Calculated properties

PET-OMat-S (machine-learned potential) gives Rh2NiIn3 (space group #164) (remark: without LO-TO splitting) a highest Γ-point phonon frequency of 175 cm⁻¹. hybrid DFT (HSE06) predicts that the (110) Ta4WRu surface (space group #123) (slab thickness = 4.5 Å) (remark: doubtful: it includes the strain energy of another functional's geometry) has a specific surface energy of 3.0 J/m². hybrid DFT (HSE06) predicts that the (110) Tl2Cu2SnSe4 surface (space group #42) (slab thickness = 8.0 Å) has an electron affinity χ of 4.2 eV. DFT (r2SCAN) predicts that the Vac_{Cu}⁰ defect in Ni7Cu2 (space group #162) (Ni-rich case, periodic cell with 27 atoms) has a ΔE_f of 1.6 eV. DFT (PBEsol) predicts that the Vac_{N}⁰ defect (site 2 of 4) in CaP2N4 (space group #9) (periodic cell with 28 atoms) has a computed width of the largest electronic gap close to E_F of 1.669 eV and a computed energy gap between occupied and unoccupied states of 0.268 eV. hybrid DFT (HSE06) gives the (100) FeCo8 surface (space group #139) (slab thickness = 14.8 Å) (remark: doubtful: the run may have ended in a false, metastable or unconverged electronic or spin state) a net spin moment of 2.0 Bohr magnetons per atom. DFT (r2SCAN) predicts that the (11-20) TiMoAlC surface (space group #186) (slab thickness = 6.0 Å) has a DOS within ~0.2 eV of E_F of 0.582 states/eV per atom. optB88-vdW gives the Ni_{Fe} defect in oP10-FeB4 (1 of 8 replaced) a DOS within ~0.4 eV of E_F of 0.358 states/eV per atom.